Computed values

| crystal | case | functional | remark | result |
|---|---|---|---|---|
| hydrogen-passivated silicon (001) 2×1 surface at −3.0% strain parallel to the surface | reaction H* + H* → H2(g) (recombinative desorption) at the two atoms of one dimer (Si-H and Si-H), cell cross-section 2.22 nm² parallel to the surface | transition-state theory on ωB97M-V//r2SCAN+rVV10 | r2SCAN+rVV10 missed its lab check on barriers | decadic logarithm of the kinetic constant for passing over the barrier, k in s⁻¹, at 400 °C -8.0; decadic logarithm of the kinetic constant for passing over the barrier, k in s⁻¹, at 600 °C -3.1; decadic logarithm of the kinetic constant for passing over the barrier, k in s⁻¹, at 800 °C 0.0; decadic logarithm of the kinetic constant for passing over the barrier, k in s⁻¹, at 1000 °C 2.2 |
| α-cristobalite SiO2(101) with 4.9 single silanols per nm² | etch step (*NH)(*O)2SiF + HF(g) + H2O(g) → (*NH)(*O)SiF2 + *OH + H2O(g) (HF breaking the Si-O back bond, with H2O as the proton's relay; NH in place of one of the site's O neighbours), 1.63 nm² cell | transition-state theory on HSE06-D3(BJ)//r2SCAN+rVV10 with a ωB97M-V cluster correction | r2SCAN+rVV10 missed its lab check on barriers; the products lie above the transition state | log₁₀ of the surface reaction rate constant k (s⁻¹) from the adsorbed state at 25 °C -8.4; log₁₀ of the surface reaction rate constant k (s⁻¹) from the adsorbed state at 250 °C 0.1; log₁₀ of the surface reaction rate constant k (s⁻¹) from the adsorbed state at 600 °C 4.7 |
| clean Si(001)-(2×1) with a single substitutional Ge in the top layer, at the nearest equivalent site not directly bonded to the reaction site | reaction PH3(g) → PH2* + H* (dissociative adsorption) at the two atoms of one dimer (bare Si and bare Si), cell cross-section 2.36 nm² parallel to the surface | transition-state theory on r2SCAN+rVV10 | this method missed its lab check on barriers; the adsorbed state is at another site | log10 k (s⁻¹) for barrier crossing from the adsorbed state, 400 °C 7.1; log10 k (s⁻¹) for barrier crossing from the adsorbed state, 600 °C 8.4; log10 k (s⁻¹) for barrier crossing from the adsorbed state, 800 °C 9.2; log10 k (s⁻¹) for barrier crossing from the adsorbed state, 1000 °C 9.7 |
| bare Rh(111) | reaction MoCl5 → MoCl4* + Cl* (dissociative adsorption), 0.99 nm² cell | transition-state theory on r2SCAN+rVV10 | this method missed its lab check on barriers; r2SCAN+rVV10's magnetism here may be an artefact | log10 k (s⁻¹) for barrier crossing from the adsorbed state, 100 °C 10.6; log10 k (s⁻¹) for barrier crossing from the adsorbed state, 200 °C 11.1; log10 k (s⁻¹) for barrier crossing from the adsorbed state, 300 °C 11.4; log10 k (s⁻¹) for barrier crossing from the adsorbed state, 400 °C 11.6 |